Compound; Space group; measured; Theory; Result
Ti2Ta2O9; No. 65; -; HSE06; net moment 0.0 μB/atom
Nb2Ge; No. 70; Nb2Ge (phase not stated): superconducting temperature 1.9 K; isotropic Eliashberg theory in r2SCAN; superconducting temperature by isotropic Eliashberg theory 5.9 K
CaMg5Ta2O2N6; No. 7; -; PBEsol; volume 11 Å³/atom
ordered SnTe0.5Se0.5(120) surface; No. 4; -; r2SCAN+rVV10; surface energy 0.4 J/m2
CsBa2Pd2Si15; F-43m; -; r2SCAN; "density 4.04 g/cm³; energy above competing phases 89 meV/atom; cohesive energy 4.34 eV/atom; states at Fermi level 0.36 per eV per atom"
ZnBe3Se4; No. 121; -; HSE06; volume 18 Å³/atom
Bi2Ti3O9; No. 9; -; r2SCANh; "electronic permittivity 5.82; lowest optical vibration at Γ 45 cm⁻¹; highest vibration at Γ, with the longitudinal shift 1046 cm⁻¹"
Y2Sn2O5S2; No. 139; -; r2SCAN+rVV10, without spin-orbit coupling, over all directions; mean electron mass 0.34 m_e